First-principles data

When SiFCH3 adsorbed on Mo(110) is calculated with rev-vdW-DF2, the nearest surface Mo distance from adsorbate C is 2.67 angstrom, the nearest surface Mo distance from adsorbate Si is 2.46 angstrom, the longest carbon-hydrogen bond length in the adsorbate is 1.13 angstrom, the r(C–Si) within the adsorbate is 1.92 angstrom and the r(Si–F) within the adsorbate is 1.63 angstrom.